First-principles data

Compound & Symmetry & Case & Functional & Result \\
\hline
BiSbS3 & - & atomically thin sheet & DFT (PBE) & calculated bandgap energy 1.2 eV \\
PdCo2RuGe2 & P-6m2 & - & DFT (PBE) & volume 14 Å³ per atom \\
Ge3Hf3N8 & R3, rhombohedral & - & DFT (PBEsol) & hole conductivity effective mass (directional harmonic mean) 1.292 m0 \\
Ba2PbSnO6 & Fm-3m, cubic & - & DFT (PBEsol) & ΔEf -2.1 eV per atom \\